DFT results

1. GaAl2As3 (Imm2): LDA direction-averaged hole mass mh (harmonic mean) 0.186 m0
2. tetragonal SnTiPb2O6 (I4mm), (001)-plane biaxial strain: +1.6%, cell clamped out of plane: r²SCAN direction-averaged hole mass mh (harmonic mean) 0.723 m0, E_strain 6.662 meV/atom, mean in-plane stress σ∥ (positive = tensile) 5.363 GPa
3. monoclinic InSc4YN6 (Cm), -4.5% uniaxial strain parallel to [010]: LDA direction-averaged hole mass mh (harmonic mean) 0.461 m0
4. trigonal Al2Ga3InSb6 (P3m1): r²SCAN (remark: doubtful: the gap is so narrow that the bands may be inverted) direction-averaged hole mass mh (harmonic mean) 0.111 m0
5. Ge3Si3N8 (Pm), -3% uniaxial strain along [001], other dimensions held: PBE direction-averaged hole mass mh (harmonic mean) 1.215 m0
6. hexagonal Ta2SrBa3O9 (P63/mmc): AM05 direction-averaged hole mass mh (harmonic mean) 2.422 m0
7. cubic ordered In0.25Al0.75As (P-43m), +1.5% uniaxial strain parallel to [001]: GLLB-SC direction-averaged hole mass mh (harmonic mean) 0.242 m0
8. trigonal ordered YGa1.5Al0.5N3 (P3m1), at the lattice parameters of Sc2Ga3AlN6: PBEsol direction-averaged hole mass mh (harmonic mean) 0.700 m0